Computed values

At the r2SCAN+rVV10 level, C<sub>12</sub>H<sub>10</sub>N<sub>2</sub>NiO<sub>4</sub> (C2/c) shows a pressure coefficient of the band gap dE_g/dP of -173 meV/GPa, a calculated change in band gap per unit volumetric strain of 2.10 eV, a calculated dE_g^dir/d ln V of 2.10 eV, a volume scaling exponent of the magnetic moment of -0.03 and a bulk modulus under hydrostatic loading of 12.1 GPa. According to r2SCAN+U, NiMg<sub>3</sub>O<sub>4</sub> (Pm-3m) has a pressure coefficient of the band gap dE_g/dP of 8.8 meV/GPa, a calculated change in band gap per unit volumetric strain of -1.53 eV, a calculated dE_g^dir/d ln V of -1.94 eV, a volume scaling exponent of the magnetic moment of 0.09 and a bulk modulus under hydrostatic loading of 174 GPa.